Computed values

When rock-salt SnSe [Fm-3m] is calculated with LDA, the formation enthalpy is -0.44 eV/atom. In the lab, SnSe (Pnma) shows a formation enthalpy of -21.7 kcal/mol (298 K, hot-zone calorimetry).
When NbTaCSi [No. 160] is calculated with GGA-PBEsol (remark: doubtful: it includes the strain energy of another functional's geometry), the formation enthalpy is -0.47 eV/atom.
We ran GGA-PBEsol on MnPtAgGe [No. 216] and found that its formation enthalpy is -0.03 eV/atom.
We ran PBE+D3(BJ) on Si8C7Ge [No. 6] (remark: doubtful: it includes the strain energy of another functional's geometry) and found that its formation enthalpy is -0.01 eV/atom.
When SnGeSeS3 [No. 1] is calculated with PET-MAD-S 1.6 (machine-learned potential), the formation enthalpy is -0.42 eV/atom.
When HgSiNBi [No. 156] is calculated with optB88-vdW, the formation enthalpy is 0.46 eV/atom.
When Hg2Au2O5 [No. 164] is calculated with PBE+D3 (remark: doubtful: it includes the strain energy of another functional's geometry), the formation enthalpy is 0.09 eV/atom.
When Co4GeSi3 [No. 146] is calculated with GGA-PBE, the formation enthalpy is -0.49 eV/atom.
When HfWO5 [Pmn21] is calculated with GGA-PBE (remark: doubtful: it includes the strain energy of another functional's geometry), the formation enthalpy is -2.59 eV/atom.
We ran PBE+U on Ba2RhVO6 [No. 225] and found that its formation enthalpy is -2.47 eV/atom.
We ran LDA on MnVO4 [Cmmm] and found that its formation enthalpy is -2.40 eV/atom.
We ran PBE+D3(BJ) on zirconium tetraiodide [No. 13] and found that its formation enthalpy is -1.25 eV/atom. When ZrI4 (phase not stated) is measured, the formation enthalpy is -489.9 kJ/mol.